| crystal | case | functional | remark | result |
|---|---|---|---|---|
| B segregated at the Σ5 (310)[001] symmetric tilt grain boundary in fcc Ir | one solute per 0.94 nm² of boundary area | r2SCAN meta-GGA | this method missed its lab check | segregation energy from an interstitial site in bulk Ir (negative if bound) (most stable site) -1.77 eV |
| N at the metal/ceramic-type coincidence boundary joining Ir(111) to the Si-terminated (111) face of 3C-SiC | areal solute density 1/0.77 nm⁻², commensurate 4:3 surface cells, θ = 30°, ε(SiC) = 1.9%, 1.9% | DFT (PBEsol) | not checked against measurements; an idealized interface, with no sites tried inside the SiC | segregation energy from an interstitial site in bulk Ir (negative if bound) (most stable site) -1.72 eV |
| C at the Ir(111)/TaN(0001) coincidence interface with N-terminated WC-type TaN | substituting for Ir 0.5 Å from the interface plane, one solute atom per 1.02 nm², matched at 16:13 surface cells, rotated by 13.9°, TaN strained by 2.7% and 2.7% | r2SCAN meta-GGA | not checked against measurements; an idealized interface, with no sites tried inside the TaN; the solute relaxes over 1 Å off that site | segregation energy from an interstitial site in bulk Ir (negative if bound) -1.46 eV |
| N at the Ir/SiO2 coincidence phase boundary, (111) plane of Ir against the O-terminated (0001) plane of α-quartz SiO2 | areal solute density 1/0.83 nm⁻², commensurate 13:4 surface cells, θ = 13.9°, ε(SiO2) = -0.4%, -0.4% | r2SCAN meta-GGA | not checked against measurements; an idealized interface, with no sites tried inside the SiO2; the partner has distorted | segregation energy from an interstitial site in bulk Ir (negative if bound) (most stable site) -2.13 eV |